- rhenium osmium oxide Re$_{3}$OsO in P$\bar{3}$m1: Meep, on r2SCAN polarization extinction ratio (PER) of the wire grid at 365 nm 49.7 dB, WGP transmission T (λ = 365 nm) 57 %
- lithium silver antimonide Li$_{5}$AgSb$_{2}$ in P$\bar{4}$m2, gap: HSE06, wavelength: 365, period: 100, width: 30, height: 150: Meep, on r2SCAN with the gap of HSE06 polarization extinction ratio (PER) of the wire grid at 365 nm 47.7 dB, WGP transmission T (λ = 365 nm) 51 %
- CuPd4O5 in Cccm, gap: HSE06, wavelength: 365, period: 100, width: 30, height: 150: Meep, on r2SCAN+U polarization extinction ratio (PER) of the wire grid at 365 nm 20.1 dB, WGP transmission T (λ = 365 nm) 66 %
- TaNbMoSi6 in C222: Meep, on r2SCAN (remark: a lower bound) polarization extinction ratio (PER) of the wire grid at 365 nm 67.6 dB
- Ca3PrGe4 in Pmm2, gap: HSE06, wavelength: 365, period: 100, width: 30, height: 150: Meep, on r2SCAN polarization extinction ratio (PER) of the wire grid at 365 nm 33.8 dB, WGP transmission T (λ = 365 nm) 65 %
- Cu$_{3}$AsSe$_{3}$S in Cm: Meep, on r2SCAN polarization extinction ratio (PER) of the wire grid at 365 nm 19.1 dB, WGP transmission T (λ = 365 nm) 67 %
- GaAlBi2 in I-42d, gap: HSE06, wavelength: 365, period: 100, width: 30, height: 150: Meep, on r2SCAN polarization extinction ratio (PER) of the wire grid at 365 nm 59.5 dB, WGP transmission T (λ = 365 nm) 57 %
- gallium bismuth antimonide Ga$_{4}$BiSb$_{3}$ in Pmn2$_{1}$: Meep, on r2SCAN polarization extinction ratio (PER) of the wire grid at 365 nm 40.8 dB, WGP transmission T (λ = 365 nm) 64 %
- MgHf3N in Pm-3m: Meep, on r2SCAN polarization extinction ratio (PER) of the wire grid at 365 nm 29.1 dB, WGP transmission T (λ = 365 nm) 66 %
- TiTaWRe in F-43m: Meep, on r2SCAN polarization extinction ratio (PER) of the wire grid at 365 nm 41.2 dB, WGP transmission T (λ = 365 nm) 62 %
- Y$_{2}$TaIr$_{2}$PtSb$_{3}$ in I$\bar{4}$m2: Meep, on r2SCAN with the gap of HSE06 polarization extinction ratio (PER) of the wire grid at 365 nm 45.6 dB, WGP transmission T (λ = 365 nm) 61 %
- tungsten osmium nitride W$_{2}$OsN in P4/nmm: Meep, on r2SCAN polarization extinction ratio (PER) of the wire grid at 365 nm 43.9 dB, WGP transmission T (λ = 365 nm) 62 %
- 4H-InSb in P63mc: Meep, on r2SCAN with the gap of HSE06 polarization extinction ratio (PER) of the wire grid at 365 nm 45.9 dB, WGP transmission T (λ = 365 nm) 61 %
- tantalum vanadium silicide TaV$_{2}$Si$_{6}$ in C222, gap: HSE06, wavelength: 365, period: 100, width: 30, height: 150: Meep, on r2SCAN polarization extinction ratio (PER) of the wire grid at 365 nm 46.5 dB, WGP transmission T (λ = 365 nm) 58 %
- intermetallic YMgAl in P6$_{3}$/mmc, gap: HSE06, wavelength: 365, period: 100, width: 30, height: 150: Meep, on PBEsol polarization extinction ratio (PER) of the wire grid at 365 nm 31.5 dB, WGP transmission T (λ = 365 nm) 68 %
- Hf4CN2 in C2/m: Meep, on r2SCAN polarization extinction ratio (PER) of the wire grid at 365 nm 22.6 dB, WGP transmission T (λ = 365 nm) 66 %
- LiIn$_{3}$AlGeSb$_{3}$ in P1: Meep, on r2SCAN with the gap of HSE06 polarization extinction ratio (PER) of the wire grid at 365 nm 55.2 dB, WGP transmission T (λ = 365 nm) 58 %
- tungsten rhenium carbide WRe$_{2}$C$_{2}$ in P6$_{3}$/mmc: Meep, on r2SCAN polarization extinction ratio (PER) of the wire grid at 365 nm 52.5 dB, WGP transmission T (λ = 365 nm) 56 %
- Sc$_{3}$ZrCoRh$_{3}$SbTe$_{3}$ in Cm: Meep, on r2SCAN with the gap of HSE06 polarization extinction ratio (PER) of the wire grid at 365 nm 39.1 dB, WGP transmission T (λ = 365 nm) 62 %
- Sc$_{4}$Ni$_{2}$Rh$_{2}$SnTe$_{3}$ in Cmm2: Meep, on r2SCAN with the gap of HSE06 polarization extinction ratio (PER) of the wire grid at 365 nm 35.7 dB, WGP transmission T (λ = 365 nm) 63 %
- Rh$_{3}$Ir$_{5}$Sb$_{8}$Se$_{6}$S$_{2}$ in R3: Meep, on r2SCAN with the gap of HSE06 (remark: a lower bound) polarization extinction ratio (PER) of the wire grid at 365 nm 67.6 dB
- Ge$_{2}$SbAs$_{3}$ in Pbam: Meep, on r2SCAN+rVV10 with the gap of HSE06 polarization extinction ratio (PER) of the wire grid at 365 nm 66.7 dB, WGP transmission T (λ = 365 nm) 58 %
- DySb$_{2}$AsSe$_{6}$ in P2$_{1}$/m: Meep, on r2SCAN with the gap of HSE06 polarization extinction ratio (PER) of the wire grid at 365 nm 52.4 dB, WGP transmission T (λ = 365 nm) 60 %
- Sc$_{4}$SiS$_{2}$ in Cmcm: Meep, on r2SCAN polarization extinction ratio (PER) of the wire grid at 365 nm 21.3 dB, WGP transmission T (λ = 365 nm) 65 %